r2SCAN+rVV10 predicts that Si-Mg-B-O glass (cation ratio Si:Mg:B = 54:40:6) (remark: a learned potential made the glass; this method failed its lab check; its conductivities tend to be low) has a harmonic (Allen-Feldman) thermal conductivity at 100 K of 0.469 W m⁻¹ K⁻¹, a harmonic (Allen-Feldman) thermal conductivity at 150 K of 0.669 W m⁻¹ K⁻¹, a harmonic (Allen-Feldman) thermal conductivity at 200 K of 0.806 W m⁻¹ K⁻¹, a harmonic (Allen-Feldman) thermal conductivity at 250 K of 0.900 W m⁻¹ K⁻¹, a harmonic (Allen-Feldman) thermal conductivity at 400 K of 1.06 W m⁻¹ K⁻¹ and a harmonic (Allen-Feldman) thermal conductivity at 500 K of 1.11 W m⁻¹ K⁻¹.
r2SCAN+rVV10 predicts that Al-Zr-Ti-Hf-O glass (cation ratio Al:Zr:Ti:Hf = 69:16:10:5) (remark: a learned potential made the glass; this method failed its lab check; its conductivities tend to be low) has a harmonic (Allen-Feldman) thermal conductivity at 600 K of 1.50 W m⁻¹ K⁻¹.
r2SCAN+rVV10 gives Zr-Al-Ti-O glass (cation ratio Zr:Al:Ti = 66:22:12) (remark: a learned potential made the glass; this method failed its lab check; its conductivities tend to be low) a harmonic (Allen-Feldman) thermal conductivity at 600 K of 1.26 W m⁻¹ K⁻¹.
r2SCAN+rVV10 predicts that amorphous As13Se87 (remark: a learned potential made the glass; this method failed its lab check; its conductivities tend to be low) has a harmonic (Allen-Feldman) thermal conductivity at 600 K of 0.140 W m⁻¹ K⁻¹.
r2SCAN+rVV10 predicts that Si-B-Ti-O glass (cation ratio Si:B:Ti = 50:45:5) (remark: a learned potential made the glass; the cells have voids; this method failed its lab check; its conductivities tend to be low) has a harmonic (Allen-Feldman) thermal conductivity at 600 K of 0.903 W m⁻¹ K⁻¹.
r2SCAN+rVV10 gives Se-Ga glass (17 at.% Ga, balance Se) (remark: a learned potential made the glass; this method failed its lab check; its conductivities tend to be low) a harmonic (Allen-Feldman) thermal conductivity at 600 K of 0.147 W m⁻¹ K⁻¹.
r2SCAN+rVV10 predicts that amorphous Al45Si28Sr27 oxide (remark: a learned potential made the glass; this method failed its lab check; its conductivities tend to be low) has a harmonic (Allen-Feldman) thermal conductivity at 600 K of 0.950 W m⁻¹ K⁻¹.
r2SCAN+rVV10 gives Ge-Te-Sb-Se glass (31 at.% Te, 14 at.% Sb and 11 at.% Se, balance Ge) (remark: a learned potential made the glass; this method failed its lab check; its conductivities tend to be low) a harmonic (Allen-Feldman) thermal conductivity at 600 K of 0.168 W m⁻¹ K⁻¹.
r2SCAN+rVV10 gives amorphous Zr39Ti35Si26 oxide (remark: a learned potential made the glass; this method failed its lab check; its conductivities tend to be low) a harmonic (Allen-Feldman) thermal conductivity at 600 K of 1.12 W m⁻¹ K⁻¹.
r2SCAN+rVV10 predicts that amorphous Sb53Te28S19 (remark: a learned potential made the glass; this method failed its lab check; its conductivities tend to be low) has a harmonic (Allen-Feldman) thermal conductivity at 600 K of 0.159 W m⁻¹ K⁻¹.
r2SCAN+rVV10 predicts that SiB0.484C0.129 glass (density 2.505 g/cm³) (remark: a learned potential made the glass; this method failed its lab check; its conductivities tend to be low) has a harmonic (Allen-Feldman) thermal conductivity at 600 K of 0.877 W m⁻¹ K⁻¹.
r2SCAN+rVV10 gives Ga-Zn-Sn-O glass (cation ratio Ga:Zn:Sn = 63:32:5) (remark: a learned potential made the glass; this method failed its lab check; its conductivities tend to be low) a harmonic (Allen-Feldman) thermal conductivity at 100 K of 0.459 W m⁻¹ K⁻¹, a harmonic (Allen-Feldman) thermal conductivity at 150 K of 0.602 W m⁻¹ K⁻¹, a harmonic (Allen-Feldman) thermal conductivity at 200 K of 0.696 W m⁻¹ K⁻¹, a harmonic (Allen-Feldman) thermal conductivity at 250 K of 0.761 W m⁻¹ K⁻¹, a harmonic (Allen-Feldman) thermal conductivity at 400 K of 0.863 W m⁻¹ K⁻¹ and a harmonic (Allen-Feldman) thermal conductivity at 500 K of 0.894 W m⁻¹ K⁻¹.
r2SCAN+rVV10 predicts that Te-Si-Se glass (37 at.% Si and 23 at.% Se, balance Te) (remark: a learned potential made the glass; this method failed its lab check; its conductivities tend to be low) has a harmonic (Allen-Feldman) thermal conductivity at 100 K of 0.115 W m⁻¹ K⁻¹, a harmonic (Allen-Feldman) thermal conductivity at 150 K of 0.124 W m⁻¹ K⁻¹, a harmonic (Allen-Feldman) thermal conductivity at 200 K of 0.129 W m⁻¹ K⁻¹, a harmonic (Allen-Feldman) thermal conductivity at 250 K of 0.132 W m⁻¹ K⁻¹, a harmonic (Allen-Feldman) thermal conductivity at 400 K of 0.136 W m⁻¹ K⁻¹ and a harmonic (Allen-Feldman) thermal conductivity at 500 K of 0.137 W m⁻¹ K⁻¹.
r2SCAN+rVV10 predicts that B0.9N0.1:H glass (30 at.% H, density 1.746 g/cm³) (remark: a learned potential made the glass; this method failed its lab check; its conductivities tend to be low) has a harmonic (Allen-Feldman) thermal conductivity at 100 K of 0.285 W m⁻¹ K⁻¹, a harmonic (Allen-Feldman) thermal conductivity at 150 K of 0.430 W m⁻¹ K⁻¹, a harmonic (Allen-Feldman) thermal conductivity at 200 K of 0.557 W m⁻¹ K⁻¹, a harmonic (Allen-Feldman) thermal conductivity at 250 K of 0.664 W m⁻¹ K⁻¹, a harmonic (Allen-Feldman) thermal conductivity at 400 K of 0.876 W m⁻¹ K⁻¹ and a harmonic (Allen-Feldman) thermal conductivity at 500 K of 0.954 W m⁻¹ K⁻¹.
r2SCAN+rVV10 predicts that Zn-Al-In-Zr-O glass (cation ratio Zn:Al:In:Zr = 32:25:25:18) (remark: a learned potential made the glass; this method failed its lab check; its conductivities tend to be low) has a harmonic (Allen-Feldman) thermal conductivity at 100 K of 0.425 W m⁻¹ K⁻¹, a harmonic (Allen-Feldman) thermal conductivity at 150 K of 0.578 W m⁻¹ K⁻¹, a harmonic (Allen-Feldman) thermal conductivity at 200 K of 0.687 W m⁻¹ K⁻¹, a harmonic (Allen-Feldman) thermal conductivity at 250 K of 0.763 W m⁻¹ K⁻¹, a harmonic (Allen-Feldman) thermal conductivity at 400 K of 0.885 W m⁻¹ K⁻¹ and a harmonic (Allen-Feldman) thermal conductivity at 500 K of 0.922 W m⁻¹ K⁻¹.
r2SCAN+rVV10 predicts that Se-Te-Ge glass (35 at.% Te and 17 at.% Ge, balance Se) (remark: a learned potential made the glass; this method failed its lab check; its conductivities tend to be low) has a harmonic (Allen-Feldman) thermal conductivity at 600 K of 0.129 W m⁻¹ K⁻¹.